First-principles data

Compound	Space group	System	Functional	Result
gaseous F3NO⁻	-	doublet, anion of: trifluoramine oxide	ωB97X-D3(BJ)	N-O distance 1.126 Å; shortest N-F distance (center to ligand) 1.746 Å; longest N-F distance (center to ligand) 1.759 Å; smallest F-N-F angle 108 degrees; largest F-N-F angle 109 degrees; F-N-O angle 110 degrees
transition state of the gas-phase oxygen transfer RhCl3 + N2O → RhOCl3 + N2	-	singlet reaction channel	ωB97X-D3(BJ)	N-O distance (breaking bond) 1.65 Å; N-O Mayer bond order (breaking bond) 0.45; Rh-O distance (forming bond) 1.85 Å; Rh-O Mayer bond order (forming bond) 0.93
Mo	Im-3m	N-O pair (interstitial N and interstitial O), 108-site supercell	r2SCAN	N-O distance (in the most stable configuration found) 2.52 Å
gaseous BrNO⁻	-	doublet, in loosely held pieces, anion of: nitrosyl bromide	ωB97X-D3(BJ)	N-O distance 1.149 Å; N-Br distance 3.071 Å; Br-N-O angle 106 degrees
the product complex of the gas-phase oxygen transfer RhCl(CO) + N2O → RhOCl(CO) + N2	-	triplet	ωB97X-D3(BJ)	N-O distance (bond that the reaction breaks) 2.77 Å; N-O Mayer bond order (bond that the reaction breaks) 0.00; Rh-O distance (bond that the reaction forms) 1.76 Å; Rh-O Mayer bond order (bond that the reaction forms) 1.48
the transition state of the gas-phase oxygen transfer Ru(PhEt) + N2O → RuO(PhEt) + N2	-	triplet path, step 1 of 2; PhEt: ethylbenzene	ωB97X-D3(BJ)	N-O distance (bond that the reaction breaks) 1.24 Å; N-O Mayer bond order (bond that the reaction breaks) 1.51; Ru-O distance (bond that the reaction forms) 3.21 Å; Ru-O Mayer bond order (bond that the reaction forms) 0.09
transition state of the gas-phase oxygen transfer Ir(MeCp) + N2O → IrO(MeCp) + N2	-	via the spin-triplet route	ωB97X-D3(BJ)	N-O distance (breaking bond) 1.52 Å; N-O Mayer bond order (breaking bond) 0.80; Ir-O distance (forming bond) 1.99 Å; Ir-O Mayer bond order (forming bond) 0.75
gaseous FNO	-	name: nitrosyl fluoride	ωB97X-D3(BJ)	N-O distance 1.130 Å; N-F distance 1.481 Å; F-N-O angle 110 degrees
reactant complex of the gas-phase oxygen transfer Ir(acac) + N2O → IrO(acac) + N2	-	singlet; acac: acetylacetonate	ωB97X-D3(BJ)	N-O distance (bond that the reaction breaks) 1.19 Å; N-O Mayer bond order (bond that the reaction breaks) 1.79; Ir-O distance (bond that the reaction forms) 4.24 Å; Ir-O Mayer bond order (bond that the reaction forms) 0.07
gaseous N(OH)	-	name: hydroxonitrogen	ωB97X-D3(BJ)	N-O distance 1.315 Å
gas-phase oxygen transfer Rh(acac) + N2O → RhO(acac) + N2	-	acac: acetylacetonate	ωB97X-D3(BJ)	N-O distance (reacting bond in the second reactant) 1.18 Å; N-O Mayer bond order (reacting bond in the second reactant) 1.74; Hirshfeld charge on the N at the reaction site in the second reactant 0.22 e
transition state of the gas-phase oxygen transfer Ir(acac)(CO) + N2O → IrO(acac)(CO) + N2	-	singlet path; acac: acetylacetonate	ωB97X-D3(BJ)	N-O distance (breaking bond) 1.69 Å; N-O Mayer bond order (breaking bond) 0.45; Ir-O distance (forming bond) 2.01 Å; Ir-O Mayer bond order (forming bond) 0.98
product complex of the gas-phase oxygen transfer Rh(acac) + N2O → RhO(acac) + N2	-	triplet; acac: acetylacetonate	ωB97X-D3(BJ)	N-O distance (bond that the reaction breaks) 2.68 Å; N-O Mayer bond order (bond that the reaction breaks) 0.00; Rh-O distance (bond that the reaction forms) 1.73 Å; Rh-O Mayer bond order (bond that the reaction forms) 1.66
reactant complex of the gas-phase oxygen transfer RhCl(CO) + N2O → RhOCl(CO) + N2	-	triplet multiplicity	ωB97X-D3(BJ)	N-O distance (bond that the reaction breaks) 1.17 Å; N-O Mayer bond order (bond that the reaction breaks) 1.81; Rh-O distance (bond that the reaction forms) 4.34 Å; Rh-O Mayer bond order (bond that the reaction forms) 0.00